Crystal & Space group & System & Method & Lowest q = 0 optical phonon frequency ν$_{opt}$ (minus sign if imaginary) [cm⁻¹] \\
\hline
ordered ZnS$_{0.6}$Te$_{0.4}$ & #160 & - & LDA & 33.79 \\
Na$_{2}$SnBr$_{3}$I$_{3}$ & #42 & - & PET-MAD-S 1.6 (machine-learned potential) & -26.76 \\
Hf$_{2}$ZrNbN$_{4}$ & #187 & - & PET-MAD-S 1.6 (machine-learned potential) & 91.40 \\
antiperovskite Ti$_{3}$AlN & - & +3% [110] uniaxial strain, lateral dimensions fixed & MACE-MPA-0+D3(BJ) (machine-learned potential) & 174.1 \\